Computed values

Calculations on SmScSi [I4/mmm, tetragonal] with r2SCAN meta-GGA yield a DOS near EF (about ±0.2 eV) of 1.571 states/eV per atom, a spin polarisation of the electronic states near the Fermi level of 87.18 % and a largest local spin magnetic moment μ_spin of 5.680 μB.
With HSE06 hybrid DFT, we obtain for the (10-10) surface of Mg3La3AuIn2 [P-62m, hexagonal] (d_slab = 13.3 Å) a work function of 2.92 eV.
With TM, we obtain for the point defect Be_Al in 211 MAX phase Ta2AlC (doped with 25% beryllium) a DOS near EF (about ±0.4 eV) of 0.352 states/eV per atom.
With DFT (PBEsol), we obtain for the point defect Mg_Ti⁰ in MgTiCu4 [P4/mmm, tetragonal] (simulation box of 24 atoms) (remark: doubtful) a total spin moment ms of the cell of 0.003 μB.
With r2SCAN meta-GGA, we obtain for the point defect V_Pb⁰ (site 2 of 4) in Pb4Sn4SeTe7 [Cm, monoclinic] (simulation box of 48 atoms) an average outward breathing displacement of the defect's nearest neighbours of 0.108 Å and a maximum change in position of a host atom of 0.141 Å.
Calculations on the (110) surface of PtHg [P4/mmm] (12.6 Å film) with HSE06 hybrid DFT yield a work function of 4.62 eV.
Calculations on CaMg2Rh [Pnma, orthorhombic] with DFT (PBEsol) yield an incompressibility of 57 GPa.
With DFT (PBEsol), we obtain for Er substituting for Ir in CoSb2-type IrN2 (1 in 12) a substitution energy E_sub of -1.67 eV.
Calculations on CaCr2HfO6 [R3, rhombohedral] with HSE06 hybrid DFT yield a calculated widest band gap in the vicinity of the Fermi level of 4.489 eV, a calculated gap between the highest occupied and lowest unoccupied levels of 4.489 eV and a largest local spin magnetic moment μ_spin of 2.579 μB.
Calculations on the point defect Si_i⁰ in Sn2Si9C [P3m1, trigonal] (supercell size: 36 atoms, reference: pure elements) with PET-MAD-S 1.6 (machine-learned potential) yield a formation energy E_f of 2.47 eV.
With PBEsol+D3, we obtain for the (100) surface of Cs2MgI4 [I4/mmm] (8.7 Å film) (remark: doubtful: it includes the strain energy of another functional's geometry) a surface energy per unit area of 0.26 J/m2.
Calculations on In2Ga2Te3S [Fmm2] with r2SCAN meta-GGA yield a ρ_calc of 5.542 g cm⁻³, a mean NN distance of 2.678 Å, a unit cell dimension a of 6.585 Å, a length of lattice vector b of 11.88 Å, a unit cell dimension c of 12.01 Å and a mean Te–neighbor distance (2 nearest neighbors) of 2.654 Å.